## Cs3InCl6 (space group F-43m)
r²SCAN results
mean atomic volume: 36.7 Å3/atom

## pyrite-type MgSe2
HSEsol results
mean atomic volume: 21.9 Å3/atom